{"formula": "amorphous multicomponent oxide with In, Ga and Zn cations in a mole ratio of 1:3:6", "case": "O atom (bonded to 1 Ga and 3 Zn at 1.90 to 2.10 Å), sample 4, generated by quenching, no defect introduced", "xc": "r2SCAN with semicore states", "remark": "such values missed their lab check; a learned potential made the glass", "quadrupole coupling C_Q of ¹⁷O [MHz]": 3.01}
{"formula": "TiAl", "sg": "P4/mmm", "case": "C migration by the interstitial mechanism, at the highest saddle for diffusion in three dimensions, C next to 3 Al and 3 Ti", "xc": "r2SCAN", "remark": "run without spin, though r2SCAN would give the crystal moments", "shortest C-Al distance [Å]": 1.89, "shortest C-Ti distance [Å]": 1.89, "distance of C from the nearest ideal Ti site [Å]": 1.40, "length of C's hop [Å]": 2.84}
{"formula": "amorphous SiO2 with 4.1 OH per nm²", "case": "reaction [C6H4N3]* + MoCl5 → Cl* + [C6H4N3]MoCl4 at a full inhibitor layer of benzotriazole (bound by benzotriazole + OH* → C6H4N3* + H2O; 2.1 per nm²), 1.45 nm² cell", "xc": "HSE06-D3(BJ)//r2SCAN+rVV10", "remark": "not checked against measurements; one patch of a glass that a learned potential made; the slab has a lower form", "reaction energy (from the separated reactants to the separated products) [eV]": 0.69}
{"formula": "substrate-free Hf0.5Zr0.5O2 film with a thickness of 4 cation layers, cut parallel to the (101) plane of the polar Pca21 crystal", "case": "polar axis along c, alternating Hf and Zr planes, clean surfaces", "xc": "one-shot HSE06 on r2SCAN+rVV10 orbitals and geometries", "remark": "not checked against measurements; the k-mesh can miss a band edge", "ionisation energy (polarization's positive face) [eV]": 6.11, "ionisation energy (polarization's negative face) [eV]": 7.05, "electron affinity (polarization's positive face) [eV]": 1.55, "electron affinity (polarization's negative face) [eV]": 2.49, "calculated band gap (counting any surface states) [eV]": 4.57}
{"formula": "α-alumina", "sg": "R-3c", "case": "Fe interstitial defect (Fe_i), charge -1, spin 1/2, about C1 symmetry, nucleus: Al with 6 O at 1.84 to 1.98 Å and 1 Fe at 2.26 Å, 2.26 Å from the atom with the most spin", "xc": "PBEsol on HSE06 geometries", "remark": "this charge is never the stable one; the isotropic part lacks core polarization", "isotropic ²⁷Al hyperfine coupling a [MHz]": -22.5, "axial ²⁷Al hyperfine coupling b (A∥ = a + 2b) [MHz]": 1.50}
{"formula": "aqueous Si–N hydrolysis (cluster: Si(NH2)3-NHCH3, model for: SiCN, reagent: H2O, assisting species: H3PO4)", "case": "associative attack at 1 molar etchant, with 3 more water molecules included explicitly", "xc": "r2SCAN-D4/SMD//B3LYP-D4", "remark": "this method missed its lab check", "Gibbs energy of the product complex relative to the separated reactants (25 °C) [kJ/mol]": -155.0}
{"formula": "rebonded SB steps on clean Si(001)-(2×1)", "case": "reaction SiH2Cl2(g) → SiHCl2* + H* (dissociative adsorption) at two neighbouring rebonded atoms at a step's foot (bare Si and bare Si), surface supercell of 4.73 nm²", "xc": "RPBE//r2SCAN+rVV10", "remark": "not checked against measurements; a structure isn't fully relaxed; its electronic state is in doubt; the steps were kept buckled, though a level form with spins is lower in some methods", "reaction energy (from the separated reactants to the product) [eV]": -1.65}
{"formula": "the MnP-type NiSi(010) / 15.8 O atoms per nm² / MnP-type NiSi(010) junction", "case": "listed from the bottom up, close-packed rows parallel", "xc": "r2SCAN + Landauer transport", "remark": "this method missed its lab check on sharp joins of pure metals; an idealized interface; a lower structure may exist", "specific resistance [fΩ m²]": 46.6, "mean electron reflection probability [%]": 96.3, "Landauer conductance per area [×10¹⁵ S/m²]": 0.02066}
{"formula": "W substituting for Ta in amorphous Ta2N", "case": "site-averaged", "xc": "r2SCAN", "remark": "not checked against measurements; a learned potential made the glass", "substitution energy (against bulk W and bulk Ta) [eV]": 1.14}
{"formula": "Al6Re", "sg": "Cmcm", "case": "vacancy on the Al sublattice (V_Al), Wyckoff multiplicity 8, site symmetry ..m", "xc": "RPBE + dilute-defect thermodynamics with r2SCAN vibrations", "remark": "the same calculation in r2SCAN missed its lab check on diffusion in compounds", "log10 of the equilibrium concentration per lattice site at 400 °C (stoichiometric crystal)": -15.8, "log10 of the equilibrium concentration per lattice site at 400 °C (0.2 at.% excess Al)": -16.8, "log10 of the equilibrium concentration per lattice site at 400 °C (0.2 at.% excess Re)": -14.4}
{"formula": "self-trapped holes (a peroxide at charge +2) in amorphous In-Ga oxide (In:Ga = 2:1)", "case": "on atoms within a few Å of an O site at the top of the valence band, originally bonded to In at 2.14 Å, In at 2.19 Å, In at 2.20 Å, In at 2.27 Å", "xc": "HSE06 (relaxed in HSE06)", "remark": "a learned potential made the glass; not checked against measurements, and a related check on crystals missed; one site in one model", "transition level below conduction band (+2/0) [eV]": 1.15, "transition level below conduction band (+2/+1) [eV]": 0.77, "transition level below conduction band (+1/0) [eV]": 1.53, "transition level above valence band (+2/0) [eV]": 1.28, "transition level above valence band (+2/+1) [eV]": 1.66, "transition level above valence band (+1/0) [eV]": 0.90}
{"formula": "polar orthorhombic (Pca21) Hf0.5Zr0.5O2 with Ce on 6.25% of the cation sites", "case": "(001) film at -1% biaxial strain, one quasi-random Hf15Zr15Ce2O64 cell, uniform polarization reversal through the tetragonal structure", "xc": "HSE06 on r2SCAN+rVV10 geometries", "calculated band gap (at the transition state) [eV]": 4.23}
{"formula": "one Br atom on free-standing monolayer h-BN with a four-atom hole (one N and its three neighbours) whose 6 rim atoms are replaced by O", "xc": "r2SCAN+rVV10", "remark": "not checked against measurements; roughly relaxed, and needn't be a minimum or a saddle", "energy relative to the free atom (held at the neck of the widest channel) [eV]": 1.58}
{"formula": "Cl/Rh(100) (fcc) with one Cl adatom per cell", "case": "surface cell area 116 Å²", "xc": "r2SCAN + Boltzmann transport", "remark": "this method missed its lab check", "diffuseness 1 - p of electron scattering (share of drift momentum lost, 0 if specular)": 0.554, "added resistivity times thickness per surface of a thick film [μΩ cm nm]": 3.69, "diffuse-scattering cross-section per defect [Å²]": 16.8, "rise in resistivity times thickness over the clean surface's, scaled to one defect per nm² [μΩ cm nm]": 1.12}
{"formula": "fluorine substituting for oxygen in amorphous InGaZnO4", "case": "O site, original bond lengths 1.91 Å (Zn) and 2.16, 2.16, 2.29 Å (In), Fermi energy at the CBM, relative to ½F2 and ½O2", "xc": "HSE06", "remark": "a learned potential made the glass; not checked against measurements; one site in one model", "formation energy (charge +1) [eV]": -0.73}
{"formula": "gaseous TaF5(NHMe2)", "case": "name: (dimethylamine)pentafluorotantalum", "xc": "ωB97X-D3(BJ)", "zero-point energy [eV]": 2.945}
{"formula": "bare Ru(0001)", "case": "acetone adsorbed, 1.01 nm² cell", "xc": "transition-state theory on rev-vdW-DF2//r2SCAN+rVV10", "remark": "this method missed its lab check on desorption", "Arrhenius activation energy of molecular desorption (250 °C) [eV]": 1.02, "log10 of the rate constant of molecular desorption in s⁻¹ (150 °C)": 6.4, "log10 of the rate constant of molecular desorption in s⁻¹ (250 °C)": 8.8, "log10 of the rate constant of molecular desorption in s⁻¹ (350 °C)": 10.3, "log10 of the rate constant of molecular desorption in s⁻¹ (450 °C)": 11.4}
{"formula": "amorphous HfO2 with 6.7 OH/nm²", "case": "reaction [C2H5O]* + Hf(OtBu)4 → OtBu* + [C2H5O]Hf(OtBu)3 (Hf(OtBu)4 = tetrakis(tert-butoxo)hafnium) at a full inhibitor layer of ethanol (bound by EtOH + OH* → C2H5O* + H2O; 5.9 per nm²), supercell area of 1.19 nm²", "xc": "rev-vdW-DF2//r2SCAN+rVV10", "remark": "not checked against measurements; crowded by its periodic images; from a constrained structure, not a true saddle; one patch of a glass that a learned potential made; the constraint may raise the top", "activation barrier (from the adsorbed state) [eV]": 3.10}
{"formula": "amorphous multicomponent oxide with In, Ga and Zn cations in a mole ratio of 1:1:2", "case": "Ga atom (bonded to 4 O; 2.97 Å from the defect) at interstitial H (charge -1; as a hydroxyl; nearest metals In at 2.5 Å, In at 2.6 Å, In at 2.8 Å, Zn at 2.8 Å and Ga at 3.0 Å)", "xc": "HSE06 on r2SCAN geometries", "remark": "such values missed their lab check; a learned potential made the glass; metals trap two of the electrons, and in HSE06 such forms are almost never as stable as charge +1; includes a lasting rearrangement of the glass", "quadrupole coupling C_Q of ⁷¹Ga [MHz]": -8.9}
{"formula": "the reaction MoOI4* → MoI4* + O* on Mo(321)", "xc": "optB88-vdW//rev-vdW-DF2", "remark": "this method puts whole depositions too far uphill", "reaction energy (each species adsorbed separately) [eV]": -0.30}
{"formula": "Re(0001) with 1.0×10¹⁴ F/cm² on its terrace", "case": "etch step *ReF4 + *F → ReF5(g) (the Re is an adatom, and takes F from the terrace), cell area 1.05 nm²", "xc": "r2SCAN+rVV10", "remark": "not checked against measurements; a higher saddle may lie on the way", "activation barrier [eV]": 0.76, "reverse barrier (from the adsorbed products) [eV]": 0.16}
{"formula": "reactant complex of the gas-phase protolysis Cu(iPr-amd) + HI → CuI + HiPr-amd", "case": "singlet; HiPr-amd: N,N'-diisopropylacetamidine, iPr-amd: N,N'-diisopropylacetamidinate", "xc": "ωB97X-D3(BJ)", "entropy at 298 K and 1 bar relative to the separated reactants [J/(mol K)]": -146.8, "Cu-H distance (additional bond between the two reactants) [Å]": 1.51, "Cu-H Mayer bond order (additional bond between the two reactants)": 0.49, "total Hirshfeld charge on the first reactant's atoms [e]": 0.10}
{"formula": "rocksalt MgO with 5 Mg replaced by Be in a supercell of 16 formula units", "case": "lowest-energy config. found, stress σ = 0", "xc": "r2SCAN+rVV10", "remark": "not checked against measurements; the rock-salt cell is probably only metastable", "energy relative to 0.687 rock-salt MgO + 0.313 wurtzite BeO [meV per formula unit]": 320.5}
{"formula": "bare W(110)", "case": "reaction OctPO3H2 → C8H18O3P* + H* (by O-H scission; OctPO3H2 = octylphosphonic acid), 1.48 nm² cell, gas at 10 Pa", "xc": "transition-state theory on r2SCAN+rVV10", "remark": "this method missed its lab check on sticking probabilities; crowded by its periodic images", "log10 of the net rate per site in s⁻¹, ignoring competing reactions (150 °C)": 4.3, "log10 of the net rate per site in s⁻¹, ignoring competing reactions (250 °C)": 4.2, "log10 of the net rate per site in s⁻¹, ignoring competing reactions (350 °C)": 4.2, "log10 of the net rate per site in s⁻¹, ignoring competing reactions (450 °C)": 4.1}